Calculated properties

## (100)-oriented Ti<sub>2</sub>Mo<sub>2</sub>CN surface (I-4m2), 4.2 Å film
DFT-LDA results
DOS within ~0.2 eV of E<sub>F</sub>: 0.814 states/eV per atom